Within r²SCAN, Ni20Ga3B6 (Fm-3m) is found to have a volume-specific absorption cross-section σ_abs/V of a small sphere in H₂O (400–700 nm) of 18 μm²/μm³ and a volume-specific absorption cross-section σ_abs/V of a small sphere in H₂O (700–1350 nm) of 4.8 μm²/μm³.
AuPdSc2 (Fm-3m, #225) was studied in r²SCAN, where its number of electrons in occupied 3d states per Sc atom equals 1.8, its occupied Sc 3d band center relative to the Fermi level equals -2.42 eV, its number of electrons in occupied 4d states per Pd atom equals 9.3, its occupied Pd 4d band center relative to the Fermi level equals -3.43 eV, its number of electrons in occupied 5d states per Au atom equals 9.6 and its occupied Au 5d band center relative to the Fermi level equals -5.45 eV.